AlVO4 in P2/c / TASK (remark: doubtful) / directional harmonic mean hole mass ⟨1/mh*⟩⁻¹: 1.088 m₀
Pb2Ge2SeSTe2 in Pm / HSE06 (remark: doubtful: the cells may differ in a second way, such as a distortion that only some of them made, so their differences needn't come from the stated change; without LO-TO splitting) / highest Γ-point phonon frequency: 250 cm^-1
MnTiF6 in R-3 / HSE06 / magnetization M: 0.62 μB per atom
ordered Zn0.5Cd0.5Sb2 in Pc / PBEsol+D3(BJ) / directional harmonic mean hole mass ⟨1/mh*⟩⁻¹: 0.317 m₀
ZnHgSSe in Cc / MACE-MPA-0 (machine-learned potential) / ΔHf: -0.46 eV atom⁻¹
Co2FeAl in P4/mmm / PBEsol / bulk modulus B: 205 GPa
CoPt2NiSi2 in R3m, +0.75% biaxial strain in the (0001) plane / HSE06 / density of states N(E) averaged over approximately EF ± 0.2 eV: 0.209 states/eV per atom / energy relative to the unstrained structure: 1.214 meV/atom / average in-plane normal stress (+ tensile, − compressive): 1.824 GPa
Y2SbTe in P4/mmm / HSE06 (remark: without LO-TO splitting) / highest Γ-point phonon frequency: 181 cm^-1
HfTiNbZn in P4mm / HSE06 / calculated band gap: 0.00 eV
In5Ga2P5As2 in R3m / PBEsol / C44: 29.67 GPa / Poisson's ratio (Voigt–Reuss–Hill average): 0.282 / Vickers hardness (empirical model): 5.113 GPa / longitudinal sound speed in the polycrystalline material: 4.772 km/s / polycrystalline transverse sound velocity: 2.627 km/s / Debye temperature derived from elastic moduli: 299.7 K
AsS2 in C2/m / HSE06+D3(BJ) / calculated band gap: 1.36 eV
MnPbAl2 in I4/mmm / PET-OMat-S (machine-learned potential) (remark: without LO-TO splitting) / highest Γ-point phonon frequency: 227 cm^-1
ScIr2AuB2 in Cmmm / LDA (remark: doubtful: it includes the strain energy of another functional's geometry) / ΔHf: -0.36 eV atom⁻¹
Co3Ge in Pm-3m / HSE12s (remark: without LO-TO splitting) / highest Γ-point phonon frequency: 270 cm^-1
La5YAu4Ag2 in I4mm / MACE-MPA-0 (machine-learned potential) / C44: 18.28 GPa / Poisson's ratio (Voigt–Reuss–Hill average): 0.361 / longitudinal sound speed in the polycrystalline material: 3.010 km/s / polycrystalline transverse sound velocity: 1.405 km/s / Debye temperature derived from elastic moduli: 157.3 K
Sc2AuIn in P4/mmm, at 2 GPa / PBEsol (remark: doubtful) / mean Fermi speed: 3.211 10⁵ m/s
BeCd2ZnTe4 in R3m / r2SCAN+D3(BJ) / ε∞ (isotropic average): 7.468 / directionally averaged long-wavelength refractive index: 2.733
TiHfCAs in P63mc / PBEsol (remark: without LO-TO splitting) / highest Γ-point phonon frequency: 566 cm^-1
CsGaAsH in P3m1 / PBEsol (remark: doubtful: two programs disagree under PBEsol) / directional harmonic mean hole mass ⟨1/mh*⟩⁻¹: 0.748 m₀
CuYTe2 in I-42d, on the lattice of CuInTe2 / PBEsol / minimum optical phonon frequency ω_min at the Γ point (imaginary modes negative): -26.23 cm^-1
Ti2TaSn in Fm-3m / r²SCAN / cell volume per atom: 17.7 A^3/atom
Li4ZnCuAl2 in Cmmm / PBEsol / density of states N(E) averaged over approximately EF ± 0.2 eV: 0.305 states/eV per atom
NbTaW in Imma / r2SCAN+rVV10 / ΔHf: 0.06 eV atom⁻¹
Ca6AgAuIn4 in I4/mmm / HSEsol / calculated band gap: 0.00 eV
GeSi13 in R3m / r²SCAN / lattice parameter a: 3.860 Å / lattice constant c: 66.17 Å / theoretical density: 2.554 g/cm³ / mean nearest-neighbour (NN) spacing: 2.359 Å
Sn3GeS2Se6 in P3m1 / r2SCAN+D3(BJ) / calculated band gap: 0.30 eV
ZrMo4VN6 in R3 / HISS / calculated band gap: 0.00 eV
LaAuSi2 in R-3m / PBEsol / ΔHf: -0.59 eV atom⁻¹
PtSSe in C2/m, -1.2% biaxial strain in the (100) plane / r2SCAN+D3(BJ) / lattice parameter a: 11.60 Å / lattice parameter b: 3.558 Å / lattice constant c: 6.171 Å / theoretical density: 8.090 g/cm³ / mean nearest-neighbour (NN) spacing: 2.415 Å / minimum distance from Se to its nearest neighbors: 2.492 Å
Ti2IrAl3 in R-3m / PBEsol / ΔHf: -0.60 eV atom⁻¹
Cd5Zn in P-6m2 / r²SCAN / density of states N(E) averaged over approximately EF ± 0.2 eV: 0.231 states/eV per atom / direction-averaged Drude plasma frequency: 6.818 eV / bare in-plane plasma frequency ωp,ab: 6.656 eV / c-axis Drude plasma frequency: 7.131 eV / direction-averaged ρλ: 14.43 10⁻¹⁶ Ω m² / basal-plane resistivity scaling figure of merit (ρ0λ): 14.50 10⁻¹⁶ Ω m²
BaSr2Zn in I4/mmm / PET-OMat-S (machine-learned potential) / cell volume per atom: 44.4 A^3/atom